tetragonal Tl2Co2Ir2ZrHf (space group P-4m2) by DFT (PBEsol) (remark: without LO-TO splitting) -> highest optical phonon frequency at Γ 200 1/cm
hexagonal intermetallic Eu4PdCuZn2 (space group P-6m2) by r2SCAN+D3(BJ) -> K0 29 GPa